First-principles data

When AlSi₂C₂N [Cmc2₁, No. 36] is calculated with DFT (r2SCAN), the decomposition energy ΔEd (compound minus competing phases) is 41 meV per atom and the E_coh is 6.19 eV atom⁻¹.
When CsBa6TiRu4O18 [P-3m1] (face: (0 0 1)) is calculated with r2SCAN+rVV10, the weighted surface energy of the Wulff shape is 0.64 J/m², the Wulff area fraction of the main facet family is 55 %, the Wulff shape flatness is 2.53, the degree of elongation of the equilibrium particle shape is 1, the equilibrium morphology sphericity is 0.78 and the nanoparticle formation energy (size 5 nm) is -2.245 eV atom⁻¹.
Experimentally, Al2SiO5 (P-1) has a band gap of 9.4 eV (kyanite, 300 K, normal-incidence specular reflectance). When kyanite (Al2SiO5) [P-1] is calculated with DFT (r2SCAN), the theoretical Eg is 6.63 eV.
When SrSi₄O₉ [Ima2, No. 46] is calculated with HSE06 with spin-orbit coupling where it matters, at 300 K, the n-type DOS effective mass md* at the HSE06 level is 0.51 m_e.
When Sn₂ZnMgAs₄ [I-4, No. 82] is calculated with r2SCAN+rVV10, the cell volume per atom is 26.1 A^3/atom.
We ran DFT (r2SCAN) on Sr₂LaIr₈Ge₆Si₂Bi [P4/mmm, No. 123] and found that its magnetic moment per atom is 0.00 μB per atom.
We ran revTPSS on AuTa₃ [P4/nmm, No. 129] and found that its D_calc is 17.65 g/cm^3 and its total density of states (TDOS) at EF is 0.77 per eV per atom.
When the MoO₅S (101) surface [P4/n, No. 85] is calculated with DFT (r2SCAN), the ionization potential (IP) is 6.41 eV.